Calculations on an ordered monolayer of the carboxylic acid C13H10O2 (R-COOH → RCOO* + ½ H2, R = biphenyl-4-yl) on bare Cu(100) (3.94 molecules per nm², 2 per cell) with optB88-vdW on rev-vdW-DF2 geometries (remark: this kind of calculation missed its lab check; such changes were mostly too negative; noisy by about 0.05 eV) yield a work function change upon coating of -1.39 eV. With rev-vdW-DF2, we obtain for an ordered monolayer of the carboxylic acid C11H5F17O2 (R-COOH → RCOO* + H*, R = 1H,1H,2H,2H-perfluorodecyl, H* on a surface anion) on uncoated rutile-phase GeO2(110) (molecular coverage 3.74 nm⁻², 2 per periodic cell) (remark: this kind of calculation missed its lab check; sensitive to the slab's thickness; such changes were mostly too negative) a work function change upon coating (vacuum level shift, no band bending) of -0.45 eV. With BEEF-vdW on rev-vdW-DF2 geometries, we obtain for an ordered monolayer of the sulfonic acid C8H18O3S (R-SO3H → RSO3* + ½ H2, R = octyl) on bare Rh(111) (4.6 molecules per nm², 2 per cell) (remark: this kind of calculation missed its lab check; such changes were mostly too negative) a work function change upon coating of -1.27 eV. Calculations on an ordered monolayer of the alcohol C4H10O (R-OH → RO* + H*, R = butyl, H* on a surface anion) on bare GaN(10-10) (4.06 molecules per nm², 2 per cell) with optB88-vdW on rev-vdW-DF2 geometries (remark: this kind of calculation missed its lab check; such changes were mostly too negative) yield a work function change upon coating (vacuum level shift, no band bending) of -0.36 eV. Calculations on an ordered monolayer of the silanetriol C10H7F17O3Si (O-H* + R-Si(OH)3 → O-Si(OH)2R* + H2O, R = 1H,1H,2H,2H-perfluorodecyl) on hydroxylated wurtzite ZnO(0001), with 5.6 bridging OH per nm² (molecular coverage 2.77 nm⁻², 1 per periodic cell) with r2SCAN+rVV10 on rev-vdW-DF2 geometries (remark: this kind of calculation missed its lab check; the polar slab has an unscreened field; such changes were mostly too negative; the silanes aren't cross-linked; protons moved, so the layer isn't quite the equation's product; includes a rearrangement of the surface) yield a work function change upon coating (vacuum level shift, no band bending) of 3.40 eV. Calculations on an ordered monolayer of the alkyne C8H6 (R-C≡CH → RCC* + ½ H2, R = phenyl) on clean NiAl(110) surface (molecular coverage 3.46 nm⁻², 2 per periodic cell) with r2SCAN+rVV10 on rev-vdW-DF2 geometries (remark: this kind of calculation missed its lab check; such changes were mostly too negative) yield a work function change upon coating of -1.66 eV. Calculations on an ordered monolayer of the alkyne C10H18 (R-C≡CH → RCC* + ½ H2, R = octyl) on bare Ir(111) substrate (molecular coverage 5.24 nm⁻², 1 per periodic cell) with BEEF-vdW on rev-vdW-DF2 geometries (remark: this kind of calculation missed its lab check; such changes were mostly too negative) yield a work function change upon coating of -2.45 eV. With r2SCAN+rVV10 on rev-vdW-DF2 geometries, we obtain for an ordered monolayer of the carboxylic acid C3H6O2 (R-COOH → RCOO* + H*, R = ethyl, H* on a surface anion) on clean AlN(10-10) surface (molecular coverage 4.32 nm⁻², 2 per periodic cell) (remark: this kind of calculation missed its lab check; such changes were mostly too negative) a work function change upon coating (vacuum level shift, no band bending) of -0.88 eV. With optB88-vdW on rev-vdW-DF2 geometries, we obtain for an ordered monolayer of the alcohol C10H5F17O (R-OH → RO* + H*, R = 1H,1H,2H,2H-perfluorodecyl, H* on a surface anion) on bare tetragonal SrTiO3(001), TiO2-ended (molecular coverage 1.65 nm⁻², 1 per periodic cell) (remark: this kind of calculation missed its lab check; such changes were mostly too negative) a work function change upon coating (vacuum level shift, no band bending) of -0.03 eV. With optB88-vdW on rev-vdW-DF2 geometries, we obtain for an ordered monolayer of the phosphonic acid C8H19O3P (R-PO(OH)2 → RPO3H* + ½ H2, R = octyl) on bare Ti(0001) substrate (molecular coverage 4.49 nm⁻², 1 per periodic cell) (remark: this kind of calculation missed its lab check; r2SCAN+rVV10's magnetism here may be an artefact; such changes were mostly too negative; noisy by about 0.05 eV; without spin, though the layer may be magnetic) a work function change upon coating of -2.13 eV. Calculations on an ordered monolayer of the phosphonic acid C18H39O3P (R-PO(OH)2 → RPO3H* + H*, R = octadecyl, H* on a surface anion) on clean β-Ga2O3 (010) surface (molecular coverage 2.91 nm⁻², 2 per periodic cell) with BEEF-vdW on rev-vdW-DF2 geometries (remark: this kind of calculation missed its lab check; such changes were mostly too negative; protons moved, so the layer isn't quite the equation's product; includes a rearrangement of the surface) yield a work function change upon coating (vacuum level shift, no band bending) of -0.97 eV. Calculations on an ordered monolayer of the phosphonic acid C10H6F17O3P (R-PO(OH)2 → RPO3H* + H*, R = 1H,1H,2H,2H-perfluorodecyl, H* on a surface anion) on bare rutile SnO2(110) (1.86 molecules per nm², 2 per cell) with optB88-vdW on rev-vdW-DF2 geometries (remark: this kind of calculation missed its lab check; sensitive to the slab's thickness; such changes were mostly too negative; protons moved, so the layer isn't quite the equation's product) yield a work function change upon coating (vacuum level shift, no band bending) of -0.03 eV. Calculations on an ordered monolayer of the phosphonic acid C11H23O3P (R-PO(OH)2 → RPO3H* + ½ H2, R = undec-10-enyl) on bare Al(111) substrate (molecular coverage 3.63 nm⁻², 1 per periodic cell) with r2SCAN+rVV10 on rev-vdW-DF2 geometries (remark: this kind of calculation missed its lab check; such changes were mostly too negative; a thicker slab binds a little more weakly) yield a work function change upon coating of -1.60 eV. Calculations on an ordered monolayer of the phosphonic acid C8H19O3P (R-PO(OH)2 → RPO3H* + H*, R = octyl, H* on a surface anion) on clean RuO2(110) surface (molecular coverage 2.55 nm⁻², 1 per periodic cell) with BEEF-vdW on rev-vdW-DF2 geometries (remark: this kind of calculation missed its lab check; r2SCAN+rVV10's magnetism here may be an artefact; such changes were mostly too negative; without spin, though the layer may be magnetic) yield a work function change upon coating of -0.62 eV. With r2SCAN+rVV10 on rev-vdW-DF2 geometries, we obtain for an ordered monolayer of the alkyne C6H10 (R-C≡CH → RCC* + ½ H2, R = butyl) on clean RuAl(110) surface (molecular coverage 3.19 nm⁻², 2 per periodic cell) (remark: this kind of calculation missed its lab check; r2SCAN+rVV10's magnetism here may be an artefact; such changes were mostly too negative) a work function change upon coating of -1.22 eV. With rev-vdW-DF2, we obtain for an ordered monolayer of the phosphonic acid C11H26NO3P (R-PO(OH)2 → RPO3H* + H*, R = 11-aminoundecyl, H* on a surface anion) on bare (0001) surface of α-Al2O3 (molecular coverage 3.41 nm⁻², 2 per periodic cell) (remark: this kind of calculation missed its lab check; such changes were mostly too negative; protons moved, so the layer isn't quite the equation's product; includes a rearrangement of the surface) a work function change upon coating (vacuum level shift, no band bending) of -0.52 eV.